Simulation summary

1. MnPt3Ni4 in P4/mmm, -0.5% biaxial strain in the (001) plane: DFT (LDA) (remark: not the ground state) calculated band gap Eg 0.00 eV
2. AgCu3Se2 in C2/m: hybrid DFT (HSE06) calculated band gap Eg 0.00 eV
3. In2Sn2O5 in P-3m1, No. 164: hybrid DFT (HSE06) calculated band gap Eg 0.63 eV
4. SrPd2Si2 in P4/nmm, No. 129: optB86b-vdW calculated band gap Eg 0.00 eV
5. YAgCuIn in F-43m: WC calculated band gap Eg 0.00 eV
6. Cd2Mg3S3Se2 in Imm2, No. 44: GW (G0W0@r2SCAN) calculated band gap Eg 3.21 eV
7. Fe3In2B2 in Cmmm, No. 65, opposite spins on successive (001) layers: DFT-PBEsol calculated band gap Eg 0.00 eV
8. CsRb3Cd4O2S4 in P1, No. 1: evGW@r2SCAN calculated band gap Eg 3.23 eV
9. Cd4ZnS5 in I-4m2, -2.4% biaxial strain in the (001) plane, other dimensions held: hybrid DFT (HSE06) calculated band gap Eg 2.36 eV
10. Pd5Ag2Cu2Sn3 in Imm2, +1.2% uniaxial strain along [001]: DFT-PBEsol calculated band gap Eg 0.00 eV
11. SnSeO in P31, No. 144, (0001) in-plane biaxial strain of +1%, no out-of-plane cell relaxation: hybrid DFT (HSE06) calculated band gap Eg 2.05 eV
12. ordered HfSe1.25S0.75 in Pm, No. 6, Pm ordered phase, 54% dissimilar pairs: RS-DDH calculated band gap Eg 1.07 eV
13. Na5H4F in R-3m, No. 166, biaxially strained by +0.5% in the (0001) plane: hybrid DFT (HSE06) calculated band gap Eg 4.76 eV
14. HfNb2Pd15Si3 in Cmmm, No. 65, +1.6% strain applied along the [010] axis: BEEF-vdW calculated band gap Eg 0.00 eV
15. YTiPt6 in P4/mmm, +1.12% shear strain between [110] and [001]: hybrid DFT (HSE06) calculated band gap Eg 0.00 eV
16. SrBiFeZrO6 in R3, No. 146: DFT (r2SCAN) (remark: not the ground state) calculated band gap Eg 1.73 eV